At the DFT-PBEsol level, ScAlN2 [Pna2_1] shows a V/N of 12 Å^3/atom.

According to DFT-HSE06, CaAl2ZrO6 [R32] has a calculated E_g^dir of 5.274 eV.